Computed values

According to r²SCAN, a neutral copper-on-selenium antisite (Cu_Se) (next to 2 Cu and 2 Pd) in PdCu2Se4 (space group Imma) (28-atom cell) has a mean density of states in a window of roughly ±0.4 eV centred on EF of 0.589 states/eV per atom.
According to r²SCAN, KNa2NiO2 (space group I4/mmm) (remark: doubtful: the run may have ended in a false, metastable or unconverged electronic or spin state) has a mean density of states in a window of roughly ±0.4 eV centred on EF of 0.452 states/eV per atom, an electron spin polarization in an energy window around EF of -100 % and a largest atomic spin magnetic moment of 0.770 μB.
According to GGA-PBEsol, a lead-on-bismuth substitution (Pb_Bi) (site 2 of 2) in barium bismuth oxide (space group P-1) (1 in 6) has a mean density of states in a window of roughly ±0.4 eV centred on EF of 0.128 states/eV per atom.
At the AM05 level, Sn2GeTe2Se2 (space group C2/m) shows a mean density of states in a window of roughly ±0.4 eV centred on EF of 0.381 states/eV per atom.
According to vdW-DF3-opt2, C14 Laves phase CaCd2 has a mean density of states in a window of roughly ±0.4 eV centred on EF of 0.479 states/eV per atom.
At the OFR2 level, a neutral Zr vacancy in Hf2ZrIrAu2Al3 (space group Amm2) (36-atom cell) shows a mean density of states in a window of roughly ±0.4 eV centred on EF of 0.565 states/eV per atom.
According to N12, a neutral molybdenum-on-tantalum antisite (Mo_Ta) in Ta2NbMo3 (space group P4/mmm) (24-atom cell) has a mean density of states in a window of roughly ±0.4 eV centred on EF of 0.697 states/eV per atom.
According to r²SCAN, NbPtGe (space group P-6m2) has a mean density of states in a window of roughly ±0.4 eV centred on EF of 0.629 states/eV per atom.